Calculated properties

| Compound | Space group | Case | Functional | Remark | Result |
|---|---|---|---|---|---|
| Fe4C | Pm-3m, #221 | lattice fixed to that of Fe4N | PBEsol | - | density of states N(E) averaged over approximately EF ± 0.2 eV 1.022 states/eV per atom; spin polarisation near the Fermi level -70.58 %; largest atomic spin magnetic moment 3.004 μB |
| In5P3Bi2 | I-4m2, #119 | - | PBEsol | doubtful | density of states N(E) averaged over approximately EF ± 0.2 eV 0.038 states/eV per atom |
| Hg2LaMg | Fm-3m, #225 | - | r2SCAN | - | density of states N(E) averaged over approximately EF ± 0.2 eV 0.439 states/eV per atom; average Fermi velocity 7.692 10⁵ m/s |
| PtNiGeSi | Pm | +1.5% uniaxial strain along [010] | LDA | - | density of states N(E) averaged over approximately EF ± 0.2 eV 0.321 states/eV per atom |
| Co4HfSc | F-43m, #216 | - | r2SCAN | - | density of states N(E) averaged over approximately EF ± 0.2 eV 1.010 states/eV per atom |
| ordered Zr0.25Hf0.75Si | Pm, #6 | - | WC | - | density of states N(E) averaged over approximately EF ± 0.2 eV 0.233 states/eV per atom |
| Al3CuAg | P3m1, #156 | - | PBE | - | density of states N(E) averaged over approximately EF ± 0.2 eV 0.288 states/eV per atom |
| Ti4SiPd | P-6m2, #187 | lattice fixed to that of Ru4SiPd | r2SCAN | - | density of states N(E) averaged over approximately EF ± 0.2 eV 0.749 states/eV per atom |